First-principles data

Formula; Space group; System; Theory; Remark; Energy of formation [eV]
Be3CdS2Te2; R3m; neutral Te vacancy (site 2 of 2), 32-atom cell, from the pure elements; PBEsol+D3(BJ); doubtful: it includes the strain energy of another functional's geometry; 4.78
Cd3SeTe2; Pm; neutral cadmium-site vacancy (site 6 of 6), 24 atoms per supercell, pure elements as reference; r2SCAN; doubtful: it includes the strain energy of another functional's geometry; 2.88
ordered W0.5Mo0.5SSe; P1; neutral sulfur-site vacancy (site 3 of 4), 24 atoms per supercell, pure elements as reference; r2SCAN+D3(BJ); -; 3.60
GeSi2C2Sn; P3m1; neutral Ge vacancy, 24-atom cell, from the pure elements; MS2; doubtful: it includes the strain energy of another functional's geometry; 1.28